Calculated properties

Crystal	Case	Theory	Remark	Result
ring opening of adsorbed cyclo[CCHCHCHCH] to CHCHCHCCH* on Ru(10-11)	-	harmonic transition-state theory on rev-vdW-DF2	this method missed its lab check on barriers	base-10 logarithm of the forward reaction rate constant in s⁻¹ at 200 °C 8.4; base-10 logarithm of the forward reaction rate constant in s⁻¹ at 300 °C 9.2; base-10 logarithm of the forward reaction rate constant in s⁻¹ at 400 °C 9.8; log10 k_b(300 °C) in s⁻¹, backward reaction 4.5
decomposition of chemisorbed or physisorbed Rh(C2H5)(PF3)2 to surface-bound Rh(C2H4)(PF3)2 and H on Al/Rh-terminated RhAl(110)	-	harmonic transition-state theory on optB88-vdW//rev-vdW-DF2	the same calculation in rev-vdW-DF2 missed its lab check on barriers	base-10 logarithm of the forward reaction rate constant in s⁻¹ at 200 °C 5.1; base-10 logarithm of the forward reaction rate constant in s⁻¹ at 300 °C 6.4; base-10 logarithm of the forward reaction rate constant in s⁻¹ at 400 °C 7.4; log10 of the backward rate constant in site⁻¹ s⁻¹ at 300 °C and unit coverages 3.1
the reaction AlI3* → AlI2* + I* on Al/Ni-terminated NiAl(110) precovered with 12.8 Al per nm²	0.94 nm² cell	harmonic transition-state theory on r²SCAN+rVV10//rev-vdW-DF2	the same calculation in rev-vdW-DF2 missed its lab check on clean surfaces' barriers; may be too fast, as any rise to the separated fragments isn't counted	base-10 logarithm of the forward reaction rate constant in s⁻¹ at 200 °C 9.1; base-10 logarithm of the forward reaction rate constant in s⁻¹ at 300 °C 9.8; base-10 logarithm of the forward reaction rate constant in s⁻¹ at 400 °C 10.2; log10 of the fraction of gas-phase collisions with the surface that lead to reaction at 300 °C 0.0
Cl abstraction from adsorbed SiClOC(CH3)(CHC(CH3)(O)), giving SiOC(CH3)(CHC(CH3)(O))* + Cl*, on Si-terminated NiSi2(111)	-	harmonic transition-state theory on r²SCAN+rVV10//rev-vdW-DF2	the same calculation in rev-vdW-DF2 missed its lab check on barriers	base-10 logarithm of the forward reaction rate constant in s⁻¹ at 200 °C 3.9; base-10 logarithm of the forward reaction rate constant in s⁻¹ at 300 °C 5.4; base-10 logarithm of the forward reaction rate constant in s⁻¹ at 400 °C 6.5; log10 of the backward rate constant in site⁻¹ s⁻¹ at 300 °C and unit coverages 5.2
C2H5(ads) → C2H4(ads) + H(ads) on RuAl(100) (Al termination, Al precoverage 9.3 nm⁻²)	surface cell area 1.07 nm²	harmonic transition-state theory on optB88-vdW//rev-vdW-DF2	the same calculation in rev-vdW-DF2 missed its lab check on clean surfaces' barriers	base-10 logarithm of the forward reaction rate constant in s⁻¹ at 200 °C -3.4; base-10 logarithm of the forward reaction rate constant in s⁻¹ at 300 °C -0.7; base-10 logarithm of the forward reaction rate constant in s⁻¹ at 400 °C 1.2; log10 of the backward rate constant in site⁻¹ s⁻¹ at 300 °C and unit coverages 3.0
elementary step CHCHC(O)CHCHCCH* + * → CHCHC(O)CHCHC* + CH* on Mo(110)	-	harmonic transition-state theory on r²SCAN+rVV10//rev-vdW-DF2	the same calculation in rev-vdW-DF2 missed its lab check on barriers	base-10 logarithm of the forward reaction rate constant in s⁻¹ at 200 °C 6.1; base-10 logarithm of the forward reaction rate constant in s⁻¹ at 300 °C 7.3; base-10 logarithm of the forward reaction rate constant in s⁻¹ at 400 °C 8.2; log10 of the backward rate constant in site⁻¹ s⁻¹ at 300 °C and unit coverages 1.3
the reaction CCHCH2CHCCH2CH2CO* → CCHCH2CHCCHCH2CO* + H* on Ir(111)	-	harmonic transition-state theory on r²SCAN+rVV10//rev-vdW-DF2	the same calculation in rev-vdW-DF2 missed its lab check on barriers	base-10 logarithm of the forward reaction rate constant in s⁻¹ at 200 °C 4.1; base-10 logarithm of the forward reaction rate constant in s⁻¹ at 300 °C 5.7; base-10 logarithm of the forward reaction rate constant in s⁻¹ at 400 °C 6.8; log10 of the backward rate constant in site⁻¹ s⁻¹ at 300 °C and unit coverages 3.0
WOF4(ads) → WOF3(ads) + F(ads) on the W(110) surface	-	harmonic transition-state theory on RPBE//rev-vdW-DF2	-	base-10 logarithm of the forward reaction rate constant in s⁻¹ at 200 °C 12.3; base-10 logarithm of the forward reaction rate constant in s⁻¹ at 300 °C 12.4; base-10 logarithm of the forward reaction rate constant in s⁻¹ at 400 °C 12.5; log10 of the backward rate constant in site⁻¹ s⁻¹ at 300 °C and unit coverages 5.2; log10 of the fraction of gas-phase collisions with the surface that lead to reaction at 300 °C 0.0
reaction Zr(MeCp)* → Zr(cyclo[C(CH2)CHCHCHCH])* + H* on Si-terminated ZrSi2(021) (axes c < a < b)	-	harmonic transition-state theory on r²SCAN+rVV10//rev-vdW-DF2	the same calculation in rev-vdW-DF2 missed its lab check on barriers; the barrier may be too low, as DFT didn't follow the whole path	base-10 logarithm of the forward reaction rate constant in s⁻¹ at 200 °C 0.3; base-10 logarithm of the forward reaction rate constant in s⁻¹ at 300 °C 2.4; base-10 logarithm of the forward reaction rate constant in s⁻¹ at 400 °C 3.9; log10 of the backward rate constant in site⁻¹ s⁻¹ at 300 °C and unit coverages 0.8
surface reaction CH2C(O)CHCHCHC(ads) + O(ads) → CH2C(O)CCHCHC(ads) + OH(ads) on Rh(211)	-	harmonic transition-state theory on optB88-vdW//rev-vdW-DF2	the same calculation in rev-vdW-DF2 missed its lab check on barriers	log10 k_fwd (s⁻¹ per site, unit coverages) at 200 °C 1.8; log10 k_fwd (s⁻¹ per site, unit coverages) at 300 °C 3.8; log10 k_fwd (s⁻¹ per site, unit coverages) at 400 °C 5.1; log10 of the backward rate constant in site⁻¹ s⁻¹ at 300 °C and unit coverages 0.4
loss of one F atom from adsorbed SiH2F to the surface, forming SiH2* and F*, on Si-terminated Mo5Si3(110)	-	harmonic transition-state theory on r²SCAN+rVV10//rev-vdW-DF2	the same calculation in rev-vdW-DF2 missed its lab check on barriers	base-10 logarithm of the forward reaction rate constant in s⁻¹ at 200 °C -0.2; base-10 logarithm of the forward reaction rate constant in s⁻¹ at 300 °C 2.0; base-10 logarithm of the forward reaction rate constant in s⁻¹ at 400 °C 3.6; log10 of the backward rate constant in site⁻¹ s⁻¹ at 300 °C and unit coverages 6.9
decomposition of chemisorbed or physisorbed Ti(NH2)Cl3 to surface-bound Ti(NH)Cl3 and H on N/Ti-terminated TiN(100)	-	harmonic transition-state theory on rev-vdW-DF2	this method missed its lab check on barriers	base-10 logarithm of the forward reaction rate constant in s⁻¹ at 200 °C -0.3; base-10 logarithm of the forward reaction rate constant in s⁻¹ at 300 °C 2.0; base-10 logarithm of the forward reaction rate constant in s⁻¹ at 400 °C 3.6; log10 of the backward rate constant in site⁻¹ s⁻¹ at 300 °C and unit coverages 7.9
CH3NH2(ads) → CH3NH(ads) + H(ads) on Si-terminated C54-phase TiSi2(111)	-	harmonic transition-state theory on r²SCAN+rVV10//rev-vdW-DF2	the same calculation in rev-vdW-DF2 missed its lab check on barriers	base-10 logarithm of the forward reaction rate constant in s⁻¹ at 200 °C 5.3; base-10 logarithm of the forward reaction rate constant in s⁻¹ at 300 °C 6.6; base-10 logarithm of the forward reaction rate constant in s⁻¹ at 400 °C 7.5; log10 of the backward rate constant in site⁻¹ s⁻¹ at 300 °C and unit coverages 2.3; log10 of the fraction of gas-phase collisions with the surface that lead to reaction at 300 °C -2.9
reaction Pt(CH3)2(CO)2* → Pt(CH3)(CO)2* + CH3* on Si-terminated PtSi(011) (axes b < a < c)	-	harmonic transition-state theory on rev-vdW-DF2	this method missed its lab check on barriers; it probably has a faster way to split	base-10 logarithm of the forward reaction rate constant in s⁻¹ at 200 °C 9.1; base-10 logarithm of the forward reaction rate constant in s⁻¹ at 300 °C 9.6; base-10 logarithm of the forward reaction rate constant in s⁻¹ at 400 °C 10.0; log10 of the backward rate constant in site⁻¹ s⁻¹ at 300 °C and unit coverages -3.3; log10 of the fraction of gas-phase collisions with the surface that lead to reaction at 300 °C 0.0
Mo(CO)4* → Mo(CO)3* + CO* on the Si-terminated (10-11) surface of hexagonal MoSi2	-	harmonic transition-state theory on rev-vdW-DF2	this method missed its lab check on barriers	base-10 logarithm of the forward reaction rate constant in s⁻¹ at 200 °C 7.7; base-10 logarithm of the forward reaction rate constant in s⁻¹ at 300 °C 8.8; base-10 logarithm of the forward reaction rate constant in s⁻¹ at 400 °C 9.5; log10 of the backward rate constant in site⁻¹ s⁻¹ at 300 °C and unit coverages 1.7
CHOH* dissociation into CH* and OH* on the Al/Co-terminated CoAl(110) surface	-	harmonic transition-state theory on optB88-vdW//rev-vdW-DF2	the same calculation in rev-vdW-DF2 missed its lab check on barriers	base-10 logarithm of the forward reaction rate constant in s⁻¹ at 200 °C 13.0; base-10 logarithm of the forward reaction rate constant in s⁻¹ at 300 °C 13.1; base-10 logarithm of the forward reaction rate constant in s⁻¹ at 400 °C 13.1; log10 of the backward rate constant in site⁻¹ s⁻¹ at 300 °C and unit coverages 1.9